Ru(0001), with a quarter layer of O in hcp hollows (2×2), surface Ru atom (bonded to O and 9 Ru, and to Cl of the adsorbate; 1.1 Å below the adsorbate-free surface's top heavy atom; one of 2 alike) beside reacted SOCl2 (split into OS (on Ru) and 2 × Cl (on Ru)), coverage 0.99 per nm² by r²SCAN on r²SCAN+rVV10 geometries (remark: other products may be lower) → Bader charge on Ru in the ground state 0.34 e, Bader charge of Ru with the core hole (hole charge included) 0.02 e, range of initial-state Ru 3d5/2 core-level shifts among like atoms (max − min) 0.08 eV